amorphous In-Ga-Zn oxide (In:Ga:Zn = 2:3:1), 12 non-hydroxyl O atoms (those within 4 Å of the defect) at interstitial H (charge +1; as a hydroxyl; nearest metals Ga at 2.5 Å, In at 2.6 Å, In at 2.8 Å, In at 2.8 Å and In at 3.1 Å)
functional: r²SCAN
remark: not checked against measurements; a learned potential made the glass; without the cell's charged background, about 0.2 eV higher per unit of positive charge
initial-state contribution to the mean oxygen 1s binding-energy shift from the same atoms in the absence of the defect: 0.03 eV